{"formula": "Co", "sg": "P6₃/mmc", "case": "cleavage along a (0001) plane doped with Ca at Co sites, 4.78 Ca atoms/nm² (1 per 4 primitive surface cells), charge-neutral supercell, cleaved between atomic layers 1.98 Å apart", "xc": "GGA-PBEsol", "decohesion stress at 0.25 Å opening without atomic relaxation [GPa]": 21.5, "decohesion stress at 0.45 Å opening without atomic relaxation [GPa]": 27.6, "decohesion stress at 0.57 Å opening without atomic relaxation [GPa]": 28.4, "decohesion stress at 0.65 Å opening without atomic relaxation [GPa]": 28.1, "decohesion stress at 0.9 Å opening without atomic relaxation [GPa]": 24.9, "decohesion stress at 1.4 Å opening without atomic relaxation [GPa]": 15.8}
{"formula": "Cu", "sg": "Fm-3m", "case": "cleavage through a sheet of Se on Cu sites in the (100) plane, 3.92 Se per nm² or 1 per 4 primitive cells of the plane, neutral cell, cut between atomic planes 1.79 Å apart", "xc": "r²SCAN", "decohesion stress at 0.25 Å opening without atomic relaxation [GPa]": 12.9, "decohesion stress at 0.45 Å opening without atomic relaxation [GPa]": 16.1, "decohesion stress at 0.55 Å opening without atomic relaxation [GPa]": 16.5, "decohesion stress at 0.65 Å opening without atomic relaxation [GPa]": 16.2, "decohesion stress at 0.9 Å opening without atomic relaxation [GPa]": 14.2, "decohesion stress at 1.4 Å opening without atomic relaxation [GPa]": 9.02}
{"formula": "VAl3", "sg": "I4/mmm", "case": "cleavage on the (100) plane, D022 structure, cut between atomic planes 1.87 Å apart, with V and Al outermost on both sides", "xc": "r²SCAN", "remark": "r2SCAN probably overstates the clean faces' magnetism", "decohesion stress at 1.05 Å opening without atomic relaxation [GPa]": 21.9, "decohesion stress at 1.4 Å opening without atomic relaxation [GPa]": 16.8, "decohesion stress at 1.9 Å opening without atomic relaxation [GPa]": 7.45, "decohesion stress at 2.6 Å opening without atomic relaxation [GPa]": 2.59, "decohesion stress at 3.6 Å opening without atomic relaxation [GPa]": 0.85}
{"formula": "intermetallic RuTi", "sg": "Pm-3m", "case": "decohesion between adjacent (100) planes, interlayer spacing 1.53 Å at the cut, Ti termination on one face and Ru on the other", "xc": "r²SCAN", "remark": "r2SCAN probably overstates the clean faces' magnetism", "decohesion stress at 1.4 Å opening without atomic relaxation [GPa]": 24.2, "decohesion stress at 1.9 Å opening without atomic relaxation [GPa]": 14.9, "decohesion stress at 2.6 Å opening without atomic relaxation [GPa]": 7.30, "decohesion stress at 3.6 Å opening without atomic relaxation [GPa]": 2.47}